compound, symmetry, functional, C11 [GPa], C12 [GPa], C13 [GPa], C22 [GPa], C23 [GPa], C33 [GPa]
WMnP, Pnma, r²SCAN, 391, 220, 116, 325, 135, 357